Relaxed structures from a DFT study of As on Si's site at the Si core of the 90° Shockley partial in SiC (F-43m)

They can include metastable forms and reference structures, such as a clean host or a free molecule. Learned potentials proposed many of the starting structures, and made any amorphous part.

The defect in the dipole's cell (AsC288Si287, charge +1), relaxed in r2SCAN:
576
Lattice="15.0888 -15.1411 0.0158 16.9147 15.1411 -0.0209 0 0 12.3218" pbc="T T T"
Si 17.455 -12.285 0.011
C 12.054 -10.415 0.01
Si 13.836 -9.78 0.009
C 8.443 -7.881 0.016
C 13.824 -7.883 0.006
Si 15.608 -7.256 0.006
C 15.645 -5.364 0.005
C 20.928 -5.381 0.006
Si 22.7 -4.785 0.022
Si 6.599 -4.698 0.011
Si 17.434 -4.735 0.003
C 22.753 -2.9 0.024
C 27.845 -2.917 0.007
C 6.524 -2.804 0.005
C 12.193 -2.824 0
C 17.539 -2.845 0
Si 2.872 -2.196 0.011
Si 14.039 -2.202 0.002
C 2.615 -0.309 0.033
C 14.294 -0.315 0.004
Si 0.807 0.322 0.004
Si 6.035 0.363 0.014
C 16.279 2.212 -0.002
C 27.268 2.158 0.005
C 11.066 2.375 -0.005
Si 18.084 2.844 -0.006
Si 29.043 2.829 -0.007
Si 12.843 2.905 0
C 18.153 4.734 0
C 23.549 4.683 0.028
C 12.864 4.763 0.005
Si 25.351 5.33 0.004
Si 14.632 5.38 0.002
Si 19.951 5.355 0.005
C 9.34 7.243 -0.003
C 14.635 7.255 0.006
C 19.966 7.254 0.002
Si 11.104 7.855 0.019
Si 16.401 7.889 0
Si 21.756 7.887 0.007
C 11.081 9.715 0.047
C 16.363 9.774 -0.004
C 21.731 9.79 -0.004
Si 12.827 10.356 0.005
Si 18.127 10.409 -0.007
C 18.03 12.298 -0.015
Si 14.47 12.908 -0.018
As 10.851 0.48 0.122
Si 23.545 2.756 0.065
Si 24.524 -2.323 0.17
C 25.057 -0.5 0.606
Si 8.707 0.509 1.22
C 26.59 -0.493 1.316
C 13.052 -12.935 1.546
C 14.738 -10.406 1.548
C 20.03 -10.366 1.53
Si 16.505 -9.772 1.547
C 11.13 -7.886 1.547
C 16.491 -7.885 1.545
C 21.776 -7.881 1.538
Si 12.93 -7.257 1.548
Si 18.261 -7.251 1.544
C 12.967 -5.353 1.547
C 18.293 -5.369 1.543
C 7.549 -5.297 1.547
Si 20.068 -4.753 1.545
Si 9.366 -4.671 1.509
Si 14.774 -4.733 1.546
C 20.15 -2.869 1.539
C 14.88 -2.838 1.547
C 9.409 -2.734 1.451
Si 11.333 -2.181 1.531
Si 16.7 -2.206 1.539
C 22.172 -0.381 1.489
C 16.937 -0.319 1.527
Si 18.765 0.312 1.498
Si 30.172 0.312 1.511
C 3.259 2.229 1.534
C 13.646 2.22 1.542
C 18.961 2.2 1.528
C 8.45 2.317 1.464
Si 20.797 2.805 1.533
Si 4.977 2.907 1.517
Si 15.432 2.853 1.541
Si 10.196 2.967 1.547
C 15.494 4.737 1.542
C 20.846 4.71 1.543
C 26.244 4.667 1.539
C 10.217 4.801 1.538
Si 6.693 5.406 1.508
Si 11.991 5.386 1.546
Si 17.277 5.37 1.541
C 17.29 7.259 1.541
C 22.667 7.253 1.549
Si 13.748 7.875 1.547
Si 19.071 7.891 1.54
C 13.713 9.749 1.548
C 19.041 9.787 1.536
Si 15.462 10.396 1.536
Si 20.82 10.43 1.535
C 15.37 12.28 1.524
Si 17.108 12.93 1.524
C 16.886 14.821 1.519
Si 14.813 -12.296 1.55
Si 11.131 -9.806 1.552
Si 23.545 -7.29 1.55
Si 7.544 -7.234 1.559
C 23.542 -5.445 1.559
Si 25.292 -4.837 1.625
C 3.825 -2.813 1.555
Si 21.926 -2.272 1.553
Si 26.965 -2.328 1.555
Si 5.607 -2.146 1.568
C 5.336 -0.257 1.614
C 11.762 -0.306 1.61
Si 3.473 0.345 1.565
Si 13.52 0.335 1.56
Si 26.269 2.727 1.552
Si 22.655 5.328 1.567
C 11.988 7.244 1.556
C 25.263 -2.994 1.715
C 24.384 2.108 1.656
Si 23.921 0.233 1.869
C 9.093 -0.275 2.89
Si 8.594 -2.117 3.025
C 29.278 -0.336 3.011
Si 21.343 0.269 3.018
Si 27.401 0.265 2.963
Si 7.571 2.955 3.026
C 7.58 4.803 3.041
C 15.714 -12.927 3.089
Si 17.461 -12.285 3.093
C 12.05 -10.422 3.089
C 17.395 -10.402 3.087
Si 13.834 -9.784 3.087
Si 19.147 -9.759 3.081
C 8.442 -7.884 3.096
C 13.824 -7.887 3.086
C 19.132 -7.888 3.082
Si 15.608 -7.258 3.085
Si 20.894 -7.272 3.08
Si 10.236 -7.235 3.084
C 15.646 -5.367 3.084
C 20.904 -5.416 3.085
C 10.257 -5.303 3.071
Si 22.67 -4.844 3.092
Si 12.082 -4.71 3.087
Si 17.433 -4.736 3.083
Si 6.651 -4.642 3.094
C 22.677 -3.019 3.089
C 27.848 -2.903 3.102
C 12.166 -2.805 3.098
C 17.536 -2.848 3.08
C 6.647 -2.668 3.092
Si 2.865 -2.198 3.089
Si 14.03 -2.196 3.091
Si 19.328 -2.224 3.077
C 2.623 -0.307 3.088
C 14.293 -0.31 3.111
C 19.547 -0.335 3.056
Si 0.819 0.323 3.071
Si 16.109 0.324 3.086
Si 10.86 0.358 3.116
C 11.015 2.24 3.062
C 16.285 2.211 3.078
C 21.659 2.157 3.096
C 27.243 2.164 3.065
C 5.822 2.353 3.068
Si 18.09 2.842 3.073
Si 29.032 2.818 3.06
Si 12.795 2.86 3.08
C 12.846 4.736 3.083
C 18.159 4.735 3.078
C 23.546 4.682 3.128
Si 25.352 5.327 3.086
Si 9.34 5.407 3.078
Si 14.621 5.366 3.083
Si 19.958 5.358 3.082
C 14.629 7.245 3.085
C 9.338 7.255 3.083
C 19.977 7.265 3.08
Si 11.108 7.85 3.103
Si 16.397 7.884 3.081
Si 21.771 7.904 3.085
C 11.091 9.7 3.129
C 16.36 9.77 3.077
C 21.762 9.83 3.076
Si 12.827 10.36 3.095
Si 18.123 10.406 3.074
C 18.025 12.296 3.064
Si 14.465 12.917 3.056
Si 6.003 0.503 3.218
Si 23.534 2.757 3.185
Si 24.358 -2.347 3.267
C 23.845 -0.513 3.732
Si 8.099 0.515 4.256
C 22.305 -0.502 4.404
C 26.734 -0.38 4.548
C 13.038 -12.938 4.622
Si 14.807 -12.301 4.628
C 14.734 -10.41 4.629
C 20.029 -10.363 4.63
Si 11.149 -9.782 4.629
Si 16.502 -9.775 4.627
C 11.14 -7.873 4.623
C 16.489 -7.888 4.626
C 21.778 -7.88 4.621
Si 12.936 -7.251 4.625
Si 18.258 -7.255 4.623
Si 23.546 -7.28 4.638
Si 7.543 -7.234 4.637
C 12.972 -5.352 4.622
C 18.288 -5.376 4.624
C 23.544 -5.428 4.645
C 7.549 -5.301 4.633
Si 20.061 -4.767 4.623
Si 9.363 -4.668 4.624
Si 14.777 -4.733 4.624
C 20.136 -2.893 4.62
C 3.807 -2.832 4.623
C 14.886 -2.842 4.624
C 9.402 -2.734 4.62
Si 21.908 -2.328 4.611
Si 26.96 -2.272 4.632
Si 16.701 -2.206 4.621
Si 5.573 -2.147 4.63
C 16.939 -0.319 4.62
Si 3.414 0.335 4.647
Si 13.441 0.341 4.649
Si 18.745 0.315 4.602
Si 30.151 0.309 4.57
C 3.253 2.229 4.622
C 13.636 2.221 4.621
C 18.949 2.205 4.617
C 8.439 2.322 4.55
Si 15.426 2.849 4.618
Si 20.777 2.82 4.621
Si 26.339 2.807 4.637
Si 4.974 2.912 4.622
Si 10.192 2.908 4.605
C 15.493 4.735 4.621
C 20.839 4.72 4.627
C 26.279 4.712 4.622
C 10.215 4.769 4.609
Si 22.648 5.34 4.649
Si 6.695 5.404 4.595
Si 11.985 5.374 4.627
Si 17.276 5.366 4.619
C 11.987 7.236 4.638
C 17.289 7.256 4.62
C 22.664 7.259 4.63
Si 13.748 7.869 4.627
Si 19.07 7.886 4.62
C 13.716 9.742 4.628
C 19.037 9.78 4.613
Si 15.462 10.397 4.616
Si 20.814 10.421 4.614
C 15.369 12.286 4.602
Si 17.109 12.932 4.602
C 16.888 14.824 4.584
Si 25.301 -4.825 4.684
C 25.278 -2.974 4.74
Si 11.294 -2.16 4.654
C 5.162 -0.283 4.683
C 11.573 -0.272 4.698
C 24.557 2.142 4.741
Si 24.989 0.259 4.954
C 7.825 -0.285 5.958
Si 21.515 0.26 6.048
Si 8.317 -2.141 6.094
C 19.635 -0.338 6.102
C 29.361 -0.339 6.126
Si 27.567 0.264 6.081
C 21.69 2.158 6.137
C 5.873 2.257 6.144
Si 7.583 2.938 6.104
C 7.578 4.791 6.128
Si 9.342 5.391 6.149
C 18.03 12.298 6.146
Si 14.47 12.908 6.143
C 15.708 -12.927 6.17
Si 17.455 -12.285 6.172
C 12.054 -10.415 6.171
C 17.394 -10.398 6.168
Si 13.836 -9.779 6.17
Si 19.145 -9.742 6.163
C 8.443 -7.881 6.177
C 13.824 -7.883 6.167
C 19.137 -7.869 6.163
Si 15.608 -7.256 6.167
Si 20.905 -7.253 6.162
Si 10.241 -7.243 6.164
C 15.646 -5.364 6.166
C 20.928 -5.381 6.166
C 10.272 -5.327 6.151
Si 22.7 -4.785 6.183
Si 6.599 -4.697 6.172
Si 12.091 -4.719 6.162
Si 17.434 -4.735 6.164
C 22.753 -2.9 6.184
C 27.845 -2.917 6.168
C 6.525 -2.804 6.167
C 12.195 -2.824 6.161
C 17.539 -2.845 6.161
Si 2.873 -2.196 6.172
Si 14.036 -2.2 6.163
Si 19.339 -2.221 6.152
C 2.615 -0.309 6.194
C 14.294 -0.315 6.163
Si 0.808 0.321 6.165
Si 16.097 0.324 6.151
Si 6.046 0.362 6.179
C 16.278 2.211 6.159
C 27.268 2.158 6.166
C 11.072 2.346 6.154
Si 18.082 2.844 6.155
Si 23.545 2.756 6.226
Si 29.043 2.829 6.154
Si 12.826 2.901 6.161
C 18.153 4.734 6.161
C 23.549 4.683 6.189
C 12.867 4.764 6.166
Si 25.351 5.33 6.165
Si 14.631 5.38 6.163
Si 19.951 5.355 6.165
C 9.34 7.243 6.158
C 14.636 7.255 6.167
C 19.966 7.254 6.163
Si 11.104 7.854 6.18
Si 16.401 7.889 6.161
Si 21.756 7.887 6.168
C 11.082 9.715 6.208
C 16.363 9.775 6.157
C 21.731 9.79 6.157
Si 12.828 10.356 6.166
Si 18.127 10.409 6.154
Si 24.524 -2.323 6.331
Si 10.912 0.503 6.302
C 25.057 -0.5 6.767
Si 8.808 0.507 7.326
C 26.59 -0.493 7.477
C 9.41 -2.731 7.61
C 22.172 -0.381 7.65
C 8.447 2.32 7.627
C 13.052 -12.935 7.707
Si 14.813 -12.296 7.711
C 14.738 -10.406 7.709
C 20.03 -10.367 7.691
Si 11.131 -9.805 7.712
Si 16.505 -9.772 7.708
C 11.13 -7.886 7.707
C 16.491 -7.885 7.706
C 21.776 -7.882 7.698
Si 12.93 -7.256 7.708
Si 18.261 -7.251 7.705
Si 23.545 -7.291 7.71
Si 7.544 -7.233 7.72
C 12.967 -5.353 7.707
C 18.293 -5.369 7.704
C 23.542 -5.445 7.72
C 7.55 -5.297 7.708
Si 20.068 -4.753 7.706
Si 9.366 -4.664 7.669
Si 14.774 -4.732 7.706
C 20.15 -2.869 7.7
C 3.825 -2.813 7.716
C 14.88 -2.838 7.707
Si 21.926 -2.272 7.714
Si 26.965 -2.328 7.716
Si 11.337 -2.156 7.685
Si 16.7 -2.205 7.699
Si 5.608 -2.146 7.729
C 11.76 -0.301 7.747
C 16.938 -0.318 7.685
Si 3.476 0.344 7.725
Si 13.505 0.33 7.717
Si 18.765 0.312 7.658
Si 30.172 0.312 7.672
C 3.26 2.229 7.694
C 13.648 2.219 7.702
C 18.961 2.2 7.689
Si 26.269 2.727 7.713
Si 20.797 2.805 7.694
Si 4.979 2.905 7.677
Si 15.428 2.852 7.7
Si 10.197 2.952 7.682
C 15.495 4.737 7.703
C 20.847 4.71 7.704
C 26.244 4.667 7.7
C 10.219 4.796 7.699
Si 22.655 5.329 7.728
Si 6.694 5.405 7.668
Si 11.99 5.384 7.704
Si 17.277 5.37 7.701
C 11.989 7.244 7.717
C 17.29 7.26 7.702
C 22.667 7.253 7.71
Si 13.748 7.875 7.708
Si 19.071 7.891 7.701
C 13.714 9.75 7.709
C 19.041 9.787 7.697
Si 15.463 10.396 7.697
Si 20.82 10.43 7.696
C 15.37 12.281 7.685
Si 17.108 12.93 7.684
C 16.887 14.821 7.68
Si 25.292 -4.836 7.786
C 5.337 -0.258 7.775
C 24.384 2.108 7.817
C 25.263 -2.994 7.876
Si 23.921 0.233 8.03
C 9.089 -0.276 9.058
Si 27.401 0.265 9.124
C 15.714 -12.927 9.25
C 12.05 -10.422 9.249
C 17.395 -10.402 9.248
Si 13.834 -9.784 9.248
Si 19.147 -9.759 9.241
C 13.824 -7.887 9.247
C 19.132 -7.888 9.243
Si 15.608 -7.258 9.246
Si 20.894 -7.272 9.241
Si 10.236 -7.234 9.244
C 15.646 -5.366 9.245
C 20.904 -5.416 9.246
C 10.257 -5.302 9.232
Si 12.082 -4.711 9.246
Si 17.433 -4.736 9.244
C 17.536 -2.848 9.241
Si 2.865 -2.199 9.249
Si 14.03 -2.195 9.249
Si 19.328 -2.223 9.238
Si 8.595 -2.107 9.18
C 2.623 -0.307 9.248
C 19.547 -0.335 9.217
C 29.278 -0.336 9.172
Si 0.82 0.323 9.231
Si 16.114 0.324 9.243
Si 21.343 0.269 9.179
Si 10.855 0.353 9.228
C 11.014 2.238 9.221
C 16.286 2.212 9.238
C 27.243 2.164 9.225
C 5.821 2.351 9.229
Si 18.09 2.842 9.233
Si 29.032 2.818 9.221
Si 12.793 2.858 9.234
Si 7.572 2.951 9.172
C 12.846 4.735 9.244
C 18.159 4.736 9.239
C 7.579 4.803 9.203
Si 25.352 5.327 9.247
Si 9.34 5.405 9.231
Si 14.621 5.365 9.242
Si 19.958 5.359 9.243
C 14.629 7.245 9.246
C 9.338 7.254 9.243
C 19.977 7.265 9.241
Si 16.397 7.884 9.241
Si 21.771 7.904 9.246
C 16.359 9.77 9.238
C 21.762 9.83 9.236
Si 18.123 10.406 9.234
C 18.025 12.295 9.225
Si 14.465 12.917 9.217
Si 17.462 -12.286 9.253
C 8.442 -7.884 9.257
Si 22.67 -4.844 9.253
Si 6.651 -4.64 9.254
C 22.676 -3.019 9.25
C 27.848 -2.903 9.263
C 12.167 -2.807 9.253
C 6.647 -2.669 9.253
C 14.303 -0.31 9.267
C 21.659 2.157 9.257
Si 23.534 2.757 9.346
C 23.546 4.682 9.289
Si 11.108 7.85 9.262
C 11.091 9.7 9.29
Si 12.827 10.36 9.255
Si 24.357 -2.347 9.428
Si 6.006 0.501 9.376
C 23.845 -0.513 9.893
Si 8.096 0.515 10.409
C 22.305 -0.502 10.565
C 26.734 -0.38 10.709
Si 30.151 0.309 10.731
C 8.436 2.322 10.71
Si 10.181 2.919 10.739
C 16.888 14.824 10.745
C 13.038 -12.939 10.783
Si 14.807 -12.301 10.789
C 14.734 -10.41 10.789
C 20.029 -10.363 10.791
Si 11.149 -9.783 10.79
Si 16.502 -9.775 10.788
C 11.14 -7.873 10.784
C 16.489 -7.888 10.787
C 21.778 -7.88 10.782
Si 12.936 -7.252 10.786
Si 18.258 -7.255 10.783
Si 23.546 -7.28 10.798
Si 7.543 -7.235 10.798
C 12.972 -5.353 10.782
C 18.288 -5.376 10.784
C 23.544 -5.428 10.806
C 7.549 -5.301 10.794
Si 20.061 -4.767 10.784
Si 25.301 -4.825 10.844
Si 9.363 -4.671 10.783
Si 14.777 -4.733 10.784
C 20.136 -2.893 10.781
C 3.807 -2.832 10.784
C 14.886 -2.842 10.784
C 9.402 -2.734 10.78
Si 21.908 -2.328 10.772
Si 26.96 -2.272 10.793
Si 11.295 -2.184 10.804
Si 16.702 -2.205 10.781
Si 5.572 -2.149 10.788
C 5.162 -0.285 10.842
C 11.608 -0.289 10.816
C 16.94 -0.319 10.781
Si 3.413 0.335 10.808
Si 13.47 0.344 10.801
Si 18.746 0.315 10.763
C 3.253 2.228 10.783
C 13.637 2.222 10.781
C 18.949 2.205 10.778
Si 20.778 2.82 10.782
Si 26.339 2.806 10.798
Si 4.973 2.912 10.78
Si 15.431 2.85 10.777
C 15.493 4.735 10.782
C 20.84 4.721 10.788
C 26.279 4.712 10.783
C 10.216 4.772 10.77
Si 22.648 5.34 10.81
Si 6.695 5.404 10.753
Si 11.986 5.376 10.784
Si 17.277 5.367 10.78
C 11.987 7.236 10.799
C 17.289 7.256 10.781
C 22.664 7.259 10.791
Si 13.748 7.869 10.787
Si 19.07 7.886 10.781
C 13.716 9.742 10.788
C 19.036 9.78 10.774
Si 15.462 10.397 10.776
Si 20.814 10.42 10.774
C 15.369 12.286 10.763
Si 17.109 12.932 10.763
C 25.278 -2.974 10.901
C 24.557 2.142 10.902
Si 24.989 0.259 11.115
C 7.828 -0.28 12.133
Si 21.516 0.26 12.209
Si 27.567 0.263 12.242
C 15.708 -12.927 12.332
C 17.394 -10.398 12.329
Si 19.145 -9.741 12.323
C 19.137 -7.869 12.324
Si 20.905 -7.253 12.322
Si 10.241 -7.245 12.325
C 10.272 -5.329 12.312
Si 12.091 -4.724 12.323
Si 19.339 -2.221 12.314
Si 8.316 -2.148 12.256
C 19.635 -0.338 12.263
C 29.36 -0.339 12.287
Si 16.102 0.324 12.313
C 21.69 2.158 12.299
C 5.873 2.257 12.306
Si 7.58 2.941 12.255
C 7.578 4.791 12.289
Si 9.34 5.394 12.307
